DFT (PBE) run on hexagonal TmMn3Cd2 [P6/mmm, hexagonal] finished: cell parameter a = 9.166 Å, cell length c = 4.667 Å
HSE06@PBE run on ZrSnS4, sheet finished: CBM depth below vacuum = 5.98 eV
DFT (PBEsol) run on cubic CdGa2S4 [Fd-3m, cubic], +2.4% strain applied along the [001] axis finished: calculated bandgap = 1.35 eV; vs observed: unstrained CdGa2S4 (I-4): band gap = 3.54 eV (photoconductivity response)
PET-OMat-S (machine-learned potential) run on monoclinic CaHfNi4Si4 [C2/m, monoclinic], +1% strain applied along the [100] axis finished: volume per atom = 14.4 Å3/atom
LDA (VWN) run on trigonal TaSi5C3Ge3 [P3m1, trigonal] finished: density of states within about 0.4 eV of the Fermi energy = 0.317 states/eV per atom
DFT (PBE) run on monoclinic Si3Ge3N8 [Pm, monoclinic], sheared by +4.5% between the [100] and [010] axes finished: total energy per atom referenced to zero strain = 5.630 meV atom⁻¹, shearing stress (τ) = 3.447 GPa
MACE-MPA-0 (machine-learned potential) run on tetragonal Na2MnCoAs2 [P-4m2, tetragonal] finished: volume per atom = 18.6 Å3/atom
RPBE+SOC run on monoclinic WTi3Si3Ge [Pm, monoclinic], +2.4% (001) biaxial strain finished: density of states within about 0.2 eV of the Fermi energy = 0.646 states/eV per atom
B3PW91 run on LiCuBr2 [P-4m2], +0.75% biaxial strain in the (001) plane finished: calculated bandgap = 2.99 eV
DFT (r2SCAN) run on Y3Au3Sb4 [I-43d], -1.2% biaxial strain in the (001) plane finished: crystal density = 9.318 g/cm³, nearest-neighbor distance averaged over all atoms = 2.840 Å, shortest Sb–X distance (X in the first shell) = 2.763 Å, first-shell Sb bond distance (max.) = 2.783 Å, εzz (z normal to the (001) plane) = 1.024 %; vs observed: unstrained Y3Au3Sb4 (I-43d): density = 9.35 g/cm³ (directly measured density)
SevenNet-l3i5 (machine-learned potential) run on cubic Cu4NCl [P-43m, cubic] finished: lowest zone-centre optic mode frequency (negative when imaginary) = -37.65 cm⁻¹
DFT (PBE) run on ε-FeSi-type NiSi, +4.5% [110] uniaxial strain, lateral dimensions fixed (remark: doubtful) finished: total energy per atom referenced to zero strain = 16.09 meV atom⁻¹